First-principles data

| crystal | system | theory | remark | quadrupole coupling C_Q of ⁷¹Ga [MHz] |
|---|---|---|---|---|
| amorphous InGaZnO₄ | Ga atom (bonded to 4 O; 2.89 Å from the defect) at interstitial H (charge -1; as a hydroxyl; nearest metals Ga at 2.4 Å, Ga at 2.5 Å, Zn at 2.8 Å, Ga at 2.9 Å and Ga at 3.1 Å) | HSE06 on r2SCAN geometries | such values missed their lab check; a learned potential made the glass; metals trap two of the electrons, and in HSE06 such forms are almost never as stable as charge +1 | 15.9 |